Calculated properties

r2SCAN gives perfect 60° dislocation with an interstitial H at its core, in silicon (No. 227) (Burgers vector 1/2⟨110⟩, line along ⟨110⟩, glide plane (111), core structure: glide set, with a 5/7 ring and its core atoms paired along the line, one defect per 15.4 Å of line) a dNN(H) at the dislocation core, q = 0 of 1.50 angstrom, a Loewdin partial charge of the hydrogen atom at the dislocation core, for overall defect charge 0 of -0.09 e, a m_Hirshfeld(H) at the dislocation core, q = 0 of 0.01 Bohr magnetons, a core-centre distance of the minimum-energy site, charge 0 of 0.3 angstrom and an excess Voronoi cell volume in the defect-free core at its preferred segregation site (charge state 0) of 3.1 %.